## MgO6V2 [C2/m]
HSE06+BSE results
EB of the lowest-lying direct exciton: 1.743 eV
optical gap (lowest bright exciton): 2.555 eV